DFT results

At the PBEsol level, cubic La2SbSe (Fd-3m) (biaxial ε_∥ = +2.4%, (001) plane) shows a calculated VBM–CBM gap of 0.0 eV.
According to r2SCAN, BeCd6S7 (R3) has an incompressibility of 65 GPa.
According to HLE16, orthorhombic K3SbO4 (Imm2) has a harmonic mean of the directional hole effective masses of 4.846 mₑ.
At the HSE06+D3(BJ) level, trigonal Sn2Pt3S4Se6 (P3m1) shows a density of states N(E) averaged over approximately E_F ± 0.4 eV of 0.081 states/eV per atom.
According to r2SCAN, orthorhombic barium gallium germanide Ba3Ga2Ge2 (Immm) (biaxial ε_∥ = -1.2%, (001) plane) has a mean atomic volume of 31 Å³/atom.
At the PBEsol level, tetragonal Zr2N2O (I4/mmm) shows a density of 4.283 g/cm3, an avg. NN distance r_NN of 2.035 Å, a lattice parameter a of 3.991 Å, a lattice parameter c of 11.02 Å and a ⟨d⟩ from the Zr site to its 4 NNs of 2.101 Å.
At the r2SCAN level, monoclinic intermetallic Ba3Zn2Sn2Pb2 (Cm) shows a formation energy of -0.6 eV/atom.
At the HISS level, monoclinic titanium vanadium tin sulfide TiV2SnS8 (P2/m) shows a largest local magnetic moment (spin contribution) of 1.707 Bohr magnetons.
At the vdW-DF2 level, SrCuZnAs2 (C2) (remark: doubtful: it includes the strain energy of another functional's geometry) shows a formation energy of -0.4 eV/atom.
According to HSE06, orthorhombic Na4C4P3N (Pmm2) has a density of 1.634 g/cm3, an avg. NN distance r_NN of 1.868 Å, a lattice parameter a of 5.564 Å, a lattice parameter b of 8.485 Å and a lattice parameter c of 5.317 Å.
At the PET-OMAD-S+D3(BJ) (machine-learned potential) level, tetragonal cadmium zinc telluride CdZn3Te4 (I-42m) shows a mean atomic volume of 28 Å³/atom.
At the PBEsol level, cubic intermetallic VNi7 (Fm-3m) shows a C12 of 194.8 GPa, a C44 of 149.7 GPa, a Hill-averaged Poisson ratio of 0.308, a v_L (polycrystal) of 6.409 km s⁻¹, a S-wave velocity of the polycrystalline material of 3.377 km s⁻¹ and a Debye temperature from elastic wave velocities of 512.3 K.
At the HSE12 level, trigonal intermetallic RuCoAg2Al6 (P3m1) shows a density of states N(E) averaged over approximately E_F ± 0.2 eV of 0.246 states/eV per atom.
At the HSE06+D3(BJ) level, CSe2 (Pnma) shows a calculated VBM–CBM gap of 2.8 eV.
According to PBEsol, Fe5CoGa2 (Pbam) (-1.5% uniaxial strain along [100], other dimensions held) has a density of states N(E) averaged over approximately E_F ± 0.4 eV of 0.764 states/eV per atom, a near-E_F spin polarization of -47.40 %, a largest local magnetic moment (spin contribution) of 2.388 Bohr magnetons, a total energy per atom referenced to zero strain of 3.140 meV/atom and a uniaxial normal stress (compression negative) of -5.378 GPa.
According to r2SCAN, orthorhombic Sn6SiGe3 (Imm2) (pressure: 0.5 GPa) has a lattice parameter a of 4.342 Å, a lattice parameter b of 4.369 Å, a lattice parameter c of 31.05 Å, a density of 5.403 g/cm3, an avg. NN distance r_NN of 2.627 Å and a distance from silicon to the closest atom in its first coordination shell of 2.516 Å.
According to PET-OMat-S (machine-learned potential), monoclinic intermetallic Nb2TaMo6 (C2/m) ([100] axis strained uniaxially by -1.5%) has a total energy per atom referenced to zero strain of 2.313 meV/atom and a uniaxial normal stress (compression negative) of -3.060 GPa.
At the SevenNet-l3i5 (machine-learned potential) level, orthorhombic cesium yttrium fluoride CsY2F7 (Cmmm) shows a formation energy of -3.9 eV/atom.
According to r2SCAN, CuC2N3 (Pnma) (at 4 GPa) has a lattice parameter a of 15.12 Å, a lattice parameter b of 3.211 Å, a lattice parameter c of 5.652 Å, a density of 3.137 g/cm3, an avg. NN distance r_NN of 1.296 Å and a distance from carbon to the closest atom in its first coordination shell of 1.171 Å.
At the EV93 level, trigonal Al6Se5S (P3m1) (biaxial ε_∥ = +1.5%, (0001) plane) shows a harmonic mean of the directional hole effective masses of 0.668 mₑ.
At the HSEsol level, tetragonal intermetallic Sc2Ni9Ga (P4/mmm) (+2.4% biaxial strain in (001), no Poisson relaxation) (remark: doubtful: the cells may be in different spin or electronic states, so their differences needn't come from the stated change) shows a density of states N(E) averaged over approximately E_F ± 0.4 eV of 0.317 states/eV per atom, a near-E_F spin polarization of -42.38 %, a largest local magnetic moment (spin contribution) of 0.643 Bohr magnetons, a total energy per atom referenced to zero strain of 22.32 meV/atom and a mean biaxial stress (tension positive) of 7.735 GPa.
At the r2SCAN level, HfZrTi6Mn4 (I4/mmm) shows a mean atomic volume of 15 Å³/atom.
At the PBEsol level, trigonal In3AlN2As2 (P3m1) (remark: doubtful: the cell is unstable against strain in DFT) shows a G_H of 18.28 GPa, a VRH-averaged elastic modulus E of 50.91 GPa, a C11 of 88.77 GPa, a C12 of 65.68 GPa, a C13 of 68.24 GPa and a C33 of 154.2 GPa.
At the ωB97X level, BaBi2Al2O7 (R32) shows a calculated direct band gap of 9.425 eV.
At the r2SCAN level, rhombohedral intermetallic PdAu2AgIn2 (R3m) shows a mean atomic volume of 21 Å³/atom.
At the PBEsol level, CsTlF2 (Amm2) (remark: doubtful) shows a harmonic mean of the directional hole effective masses of 0.823 mₑ.
At the r²SCAN+D3(BJ) level, Sn3SiS4Se4 (P2/m) (+0.75% biaxial strain in the (100) plane) shows a mean atomic volume of 24 Å³/atom.
At the LDA level, trigonal Al4N2AsSb (P3m1) shows a formation energy of -0.7 eV/atom.
According to PBEsol, Na2Zn2GeSn (P-6m2) has a mean atomic volume of 20 Å³/atom.
At the rVV10 level, monoclinic CH3Cl (P21/c) (pressure: 2 GPa) shows a calculated direct band gap of 5.065 eV.
At the vdW-DF level, rhombohedral barium nickel oxide Ba3NiO4 (R-3c) shows a magnetization M of 0.2 Bohr magnetons per atom.
According to PBEsol, Al5PtCo2 (I4/mmm) (remark: without LO-TO splitting) has a highest-frequency Γ mode without LO–TO splitting of 373 cm-1.